Computed values

According to r²SCAN, K3Sc2Sb3 (space group C2/m) has a calculated density of 3.56 g cm⁻³ and a cohesive energy of the solid of 3.01 eV/atom.

At the r²SCAN level, ScMnNi2 (space group Fm-3m) shows a calculated density of 6.44 g cm⁻³, a formation energy with respect to competing phases of 37 meV atom⁻¹, a cohesive energy of the solid of 4.50 eV/atom and a total DOS at the Fermi energy of 0.82 per eV per atom.

At the r2SCAN+rVV10 level, Ba5SnSbI3 (space group #8) shows a calculated density of 4.84 g cm⁻³, a formation energy with respect to competing phases of 8 meV atom⁻¹ and a cohesive energy of the solid of 3.71 eV/atom.

Experimentally, NiSb2 (marcasite, Pnnm) has a density of 7.979 g/cm³ (298 K). At the r2SCAN+rVV10 level, nickel diantimonide (space group #205) shows a calculated density of 8.24 g cm⁻³, a formation energy with respect to competing phases of 37 meV atom⁻¹, a cohesive energy of the solid of 3.67 eV/atom and a total DOS at the Fermi energy of 0.28 per eV per atom.

According to GGA-PBE, calcium subnitride (space group #166) has a calculated density of 2.17 g cm⁻³, a formation energy with respect to competing phases of -75 meV atom⁻¹, a cohesive energy of the solid of 3.78 eV/atom and a total DOS at the Fermi energy of 0.30 per eV per atom.

At the r2SCAN+U level, Ca2CrTaO6 (space group #14) shows a calculated density of 5.92 g cm⁻³ and a formation energy with respect to competing phases of -37 meV atom⁻¹.

At the r2SCAN+rVV10 level, LiLaO2 (space group #141) shows a calculated density of 4.68 g cm⁻³ and a cohesive energy of the solid of 5.81 eV/atom.

Measurements on Si (phase not stated) find a cohesive energy of 454 kJ/mol (formation enthalpy of monatomic gas). Measurements on Si (α) find a density of 2.33 g/cm³ (298 K). At the r²SCAN level, elemental silicon (space group #92) (ISPIN = 1) shows a calculated density of 2.26 g cm⁻³ and a cohesive energy of the solid of 4.62 eV/atom.

At the r²SCAN level, Cu2CoO3 (space group Pmmn) shows a calculated density of 6.44 g cm⁻³, a formation energy with respect to competing phases of 148 meV atom⁻¹ and a cohesive energy of the solid of 4.35 eV/atom.

At the GGA-PBE level, NaB2F7 (space group #34) shows a calculated density of 1.60 g cm⁻³ and a cohesive energy of the solid of 5.06 eV/atom.

At the r2SCAN+D4 level, NH4HPCl3 (space group P21) shows a calculated density of 1.66 g cm⁻³ and a formation energy with respect to competing phases of 36 meV atom⁻¹.

According to r2SCAN+rVV10, KLi3Br4 (space group #31) has a calculated density of 2.82 g cm⁻³ and a cohesive energy of the solid of 3.21 eV/atom.

At the r²SCAN level, KTlTi2S4 (space group R-3m) shows a calculated density of 4.58 g cm⁻³, a formation energy with respect to competing phases of 60 meV atom⁻¹, a cohesive energy of the solid of 4.40 eV/atom and a total DOS at the Fermi energy of 0.43 per eV per atom.

As measured, BaCl2 (Pnma) has a density of 3.9 g/cm³ (298 K) and a cohesive energy of 1282 kJ/mol (298 K, enthalpy of atomisation at 298.15 K). According to r²SCAN, cubic BaCl2 (space group Fm-3m) (no spin) has a calculated density of 3.50 g cm⁻³ and a cohesive energy of the solid of 4.50 eV/atom.

At the GGA-PBE level, TmScO3 (space group #62) shows a calculated density of 7.13 g cm⁻³ and a formation energy with respect to competing phases of 49 meV atom⁻¹.

According to r²SCAN, LaScSe3 (space group #62) has a calculated density of 5.38 g cm⁻³, a formation energy with respect to competing phases of -10 meV atom⁻¹ and a cohesive energy of the solid of 5.29 eV/atom.